Simulation summary

Sc2CH2 in #164 | HSE06 (remark: without LO-TO splitting) | highest-frequency Γ mode without LO–TO splitting 1180 cm^-1
Sn2Zn2SSe3 in R3m | evGW@r²SCAN | computed energy band gap 1.0 eV